Computed values

[PBEsol] KYIn2Cl6 (R3), neutral In vacancy (site 2 of 2), 30-atom cell: net spin moment of the cell = 1 μB, largest spin moment on one atom = 0.364 μB
[r²SCAN+rVV10] orthorhombic Cr3Pt2Au3 (Cmmm, orthorhombic) (remark: not the ground state): density of states within about 0.4 eV of the Fermi level = 0.716 states/eV per atom, spin polarisation near the Fermi level = 59.86 %, largest spin moment on one atom = 3.775 μB, energy of mixing from Cr3Pt5 and Cr3Au5 in the Cmmm structure = 32.97 meV/atom